β-Si3N4(0001) with mixed OH/NH termination (6.0 and 6.0 groups per nm², respectively), reaction O-[C3H9Si]* + Hf(NMe2)4 → O-Hf(NMe2)3* + [C3H9Si]NMe2 (Hf(NMe2)4 = tetrakis(dimethylamido)hafnium) at a full inhibitor layer of (dimethylamino)trimethylsilane (bound by SiMe3(NMe2) + H* → SiC3H9* + C2H7N; 2.0 per nm²), less one molecule per cell,, 1.50 nm² surface unit cell by optB88-vdW//r²SCAN+rVV10 (remark: not checked against measurements; an unconfirmed saddle; the slab has a lower form) → transition-state energy (relative to the separated reactants) 1.03 eV, activation barrier (from the adsorbed state) 2.61 eV
a-SiO2 slab with 4.1 surface OH per nm², reaction O-H* + HfI4 → O-HfI3* + HI, 1.45 nm² surface unit cell by rev-vdW-DF2//r²SCAN+rVV10 (remark: r2SCAN+rVV10 missed its lab check on barriers; one patch of a glass that a learned potential made; the slab has a lower form) → transition-state energy (relative to the separated reactants) -0.58 eV
amorphous Si2N2O with surface coverages of 1.7 nm⁻² for NH2, 3.4 nm⁻² for OH and 3.4 nm⁻² for NH, reaction O-H* + RuO4 → O-RuO3(OH)*, 1.18 nm² surface unit cell by optB88-vdW//r²SCAN+rVV10 (remark: r2SCAN+rVV10 missed its lab check on barriers; its edge-sharing tetrahedra may be unusually reactive; one patch of a glass that a learned potential made; the slab has a lower form) → transition-state energy (relative to the separated reactants) 0.46 eV
a-WO3 with 4.1 OH/nm² (W native oxide model), reaction O-[C3H9Si]* + HfCl4 → O-HfCl3* + [C3H9Si]Cl at a full inhibitor layer of (dimethylamino)trimethylsilane (bound by SiMe3(NMe2) + H* → SiC3H9* + C2H7N; 2.7 per nm²), less one molecule per cell,, 1.46 nm² surface unit cell by rev-vdW-DF2//r²SCAN+rVV10 (remark: not checked against measurements; one patch of a glass that a learned potential made) → transition-state energy (relative to the separated reactants) 1.05 eV, activation barrier (from the adsorbed state) 1.99 eV, reaction energy (from the separated reactants to the adsorbed products) -0.65 eV, reaction energy (from the separated reactants to the separated products) -0.25 eV
bare Co(0001), reaction MoCl5 → MoCl5* (between the inhibitors) at a full inhibitor layer of acetylacetone (enol) (bound by Hacac → C5H7O2* + ½ H2; 2.7 per nm²), 1.47 nm² cell by rev-vdW-DF2//r²SCAN+rVV10 (remark: not checked against measurements; the inhibitors move aside, over an unknown barrier; the top may be a constrained point on the way into the layer) → transition-state energy (relative to the separated reactants) 0.37 eV
amorphous SiOₓ with x = 1.75 (modelled as Si40O70), reaction Si-Si + H2O → Si-OH + H-Si of one molecule with one Si-Si bond, lowest found in a search over such bonds by rev-vdW-DF2 on r²SCAN+rVV10 geometries (remark: barely checked against measurements; the glass is a bond-switching model; probably about 0.2 eV too low, to judge by coupled cluster on molecules) → transition-state energy (relative to the free gas and the empty glass) 1.57 eV
a-Al2O3, reaction Al-O + CH3OH → Al-OCH3 + H-O of one molecule with one Al-O bond, local geometry of one bond selected for a low transition state: length 1.73 Å, Al–O–Al angles involving it 127° and 134°, 4 O nearest neighbours at the attacked Al, 3 Al at the leaving O by r²SCAN+rVV10 (remark: barely checked against measurements; a learned potential made the glass; other bonds change too; probably about 0.2 eV too low, to judge by coupled cluster on molecules; the search is unsure in glasses with a metal; the attacked bond doesn't fully break; includes a lasting rearrangement of the glass) → transition-state energy (relative to the free gas and the empty glass) 1.15 eV
clean Cu(111), reaction [C4H9S]* + Hf(NMe2)4 → NMe2* + [C4H9S]Hf(NMe2)3* (Hf(NMe2)4 = tetrakis(dimethylamido)hafnium) at a full inhibitor layer of diethyl sulfide (bound by Et2S → C4H9S* + ½ H2; 2.7 per nm²), less one molecule per cell,, 1.48 nm² surface unit cell by rev-vdW-DF2//r²SCAN+rVV10 (remark: not checked against measurements) → transition-state energy (relative to the separated reactants) 0.89 eV, activation barrier (from the adsorbed state) 1.74 eV, reaction energy (from the separated reactants to the adsorbed products) 0.49 eV
clean W(110), reaction APTES → Si(OEt)2(C3H8N)* + OEt* (APTES = (3-aminopropyl)triethoxysilane), 1.13 nm² surface unit cell by optB88-vdW//r²SCAN+rVV10 (remark: r2SCAN+rVV10 missed its lab check on barriers) → transition-state energy (relative to the separated reactants) -2.57 eV, largest barrier from a minimum on the path itself 0.16 eV
hydroxylated m-ZrO2(-111) surface (4.5 bridging OH/nm²), reaction O-H* + HfCl4 → O-HfCl3* + HCl at a full inhibitor layer of butanal (bound by butanal + H* → C4H9O*; 3.0 per nm²), less one molecule per cell,, 1.33 nm² surface unit cell by rev-vdW-DF2//r²SCAN+rVV10 (remark: not checked against measurements; from a constrained structure, not a true saddle; the true top may be higher) → transition-state energy (relative to the separated reactants) -2.02 eV, activation barrier (from the adsorbed state) 0.45 eV, shift of the transition-state energy by the inhibitor (inhibited less uninhibited surface, each at its best site) -0.06 eV
bare C54-TiSi2(001) slab, reaction Hf(NMe2)4 → C8H23HfN4* + H* (by C-H scission; Hf(NMe2)4 = tetrakis(dimethylamido)hafnium) at a full inhibitor layer of butanal (bound by butanal → C4H7O* + H*; 3.8 per nm²), less one molecule per cell,, 1.57 nm² surface unit cell by rev-vdW-DF2//r²SCAN+rVV10 (remark: not checked against measurements; the inhibitors move aside, over an unknown barrier; the slab has a lower form) → transition-state energy (relative to the separated reactants) 0.32 eV, activation barrier (from the adsorbed state) 1.22 eV, shift of the transition-state energy by the inhibitor (inhibited less uninhibited surface, each at its best site) 2.58 eV
clean Ru(0001), reaction [C2H3O2]* + MoCl5 → Cl* + [C2H3O2]MoCl4* at a full inhibitor layer of acetic acid (bound by AcOH → C2H3O2* + ½ H2; 7.6 per nm²), 1.57 nm² surface unit cell by optB88-vdW//r²SCAN+rVV10 (remark: not checked against measurements) → transition-state energy (relative to the separated reactants) 0.90 eV, reaction energy (from the separated reactants to the adsorbed products) 0.03 eV
a-HfO2 slab with 6.7 surface OH per nm², reaction Ru(tmm)(CO)3 → Ru(tmm)(CO)2* + CO (Ru(tmm)(CO)3 = tricarbonyl(trimethylenemethane)ruthenium) at a full inhibitor layer of butylphosphonic acid (bound by BuPO3H2 + OH* → PC4H10O3* + H2O; 3.3 per nm²), less one molecule per cell,, 1.19 nm² surface unit cell by optB88-vdW//r²SCAN+rVV10 (remark: not checked against measurements; an unconfirmed saddle; one patch of a glass that a learned potential made) → transition-state energy (relative to the separated reactants) 1.05 eV, activation barrier (from the adsorbed state) 2.05 eV, shift of the transition-state energy by the inhibitor (inhibited less uninhibited surface, each at its best site) 0.47 eV
hydrogenated amorphous silicon (a-Si:H) containing 10% hydrogen (H12Si108 supercell), reaction Si-H + HF → Si-F + H2 of one molecule with one Si-H bond, lowest located in a site search for this bond type by PBE0-D3(BJ) on r²SCAN+rVV10 geometries (remark: barely checked against measurements; a learned potential made the glass; some cells of the glass have a lower form; probably about 0.2 eV too low, to judge by coupled cluster on molecules) → transition-state energy (relative to the free gas and the empty glass) 1.06 eV
GaN(0001) (0.75 ML OH + 0.25 ML H2O, occupying all Ga top sites), etch step *Ga + *OH + HF(g) + H2O(g) → *Ga-F + H2O(g) + H2O(g) (HF turning OH into H2O, with H2O as the proton's relay), surface unit cell of 1.05 nm² by rev-vdW-DF2//r²SCAN+rVV10 (remark: not checked against measurements; a barrierless path may exist; a lower path may exist; the polar slab has an unscreened field; the surface is metastable, as it has a lower form) → transition-state energy (relative to the separated reactants) -0.86 eV, reverse barrier (from an intermediate) 0.46 eV
organosilicate glass (SiCOH) with CH2 as a quarter of its bridges (modelled as Si32C16O48H32), reaction Si-O + H2O → Si-OH + H-O of one molecule with one Si-O bond, at one 1.63 Å bond picked for a low transition state, with the attacked Si bonded to 4 O, and the leaving O to 2 Si at an angle of 134° to the bond by r²SCAN+rVV10 (remark: barely checked against measurements; the glass is a bond-switching model; probably about 0.2 eV too low, to judge by coupled cluster on molecules) → transition-state energy (relative to the free gas and the empty glass) 0.84 eV, activation barrier (from the molecule's lowest state beside the bond) 1.35 eV